Computed values

When YZr2Ta3C6 (C2/m, no. 12) is calculated with DFT (r2SCAN), the E_f is -0.8 eV/atom.
We ran a search for surface states (r²SCAN+rVV10) on Mg2ZnBeTe4 (Pm, no. 6) (remark: may differ on a face or cut of like energy) and found that its semilocal-DFT surface bandgap is 1.30 eV.
When the (102) surface of Ni2CuZn2Si (P4/mmm) (no spin) is calculated with DFT (PBEsol), the surface energy is 1.6 J/m2.
When a neutral vacant N site (Va_N) in FeV3N4 (P-6m2, no. 187) is calculated with DFT (r2SCAN), the total magnetic moment difference (cell with one vacancy minus perfect cell) is 0.00 Bohr magnetons.
We ran DFT (r2SCAN) on the Au2TlAl3 (0001) surface (R-3m, no. 166) and found that its work function Φ is 3.9 eV.
We ran r²SCAN+rVV10 on LiY2I3 (I4/mmm, no. 139) (face: (0 0 1)) and found that its mean surface energy of the equilibrium morphology is 0.29 J/m2, its surface area fraction of the dominant form on the equilibrium crystal shape is 57 %, its Wulff shape flatness is 2.93, its degree of elongation of the equilibrium particle shape is 1, its formation energy of a 5 nm nanoparticle is -1.041 eV/atom and its area fraction of {001} facets in the Wulff shape is 57 %.
We ran DFT (r2SCAN) on the V4Mo3Tc (012) surface (Pmmm, no. 47) and found that its work function Φ is 4.2 eV.
When MgZnHfS4 (P4122) is calculated with r²SCAN+rVV10, the density is 4.66 g/cm^3, the energy above the lowest-energy combination of other phases is 31 meV per atom and the atomisation energy per atom is 4.72 eV/atom.
We ran DFT (r2SCAN) on Zr3WC4 (P63/mmc, no. 194) and found that its total magnetic moment per atom is 0.0 Bohr magnetons per atom.
When Ta3Hg2C2 (P-3m1, no. 164) is calculated with DFT (r2SCAN), the V/N is 15 A^3/atom.
When CsTi18Mo3C18O6 (P-62m) is calculated with DFT (r2SCAN), the total magnetic moment per atom is 0.0 Bohr magnetons per atom.
When the Ba2Th3O8 (201) surface (P-1, no. 2) is calculated with DFT (r2SCAN) (remark: on (201), next to O and Th), the r2SCAN activation energy for H2 dissociation from the gas phase is 0.12 eV, the r2SCAN activation energy for dissociation of adsorbed H2 is 0.24 eV, the energy of the H2 dissociation transition state with the r2SCAN functional is 0.12 eV and the r2SCAN final-state (FS) energy of H2 split into neighbouring adsorbates is -0.83 eV.